Sc4O3Se2S (C2, No. 5), (1 0 0)-oriented surface, slab thickness = 17.5 Å
functional: PBE
remark: doubtful: the cells may differ in a second way, such as a distortion that only some of them made, so their differences needn't come from the stated change
ionization potential: 4.4 eV

ordered Mg0.5Zn0.5O (P3m1, No. 156), (11-20)-oriented surface, slab thickness = 6.6 Å
functional: PBEsol
ionization potential: 5.5 eV

InSb3Se4Te2, sheet
functional: HSE06
remark: doubtful
ionization potential: 5.6 eV

InGaBAs3 (P3m1, No. 156), (11-20)-oriented surface, slab thickness = 5.9 Å
functional: r²SCAN
ionization potential: 5.0 eV